First-principles data

vacant oxygen site near the boundary between (001)-oriented SnO and its amorphous Al2O3 overlayer, depth in a-Al2O3 = 1.1 Å, relative to interface 1 / HISS (remark: one site in one model; one charge is only metastable; the same calculation in HSE06 missed its lab check) / defect transition level (+1/0) above EV of SnO: -0.60 eV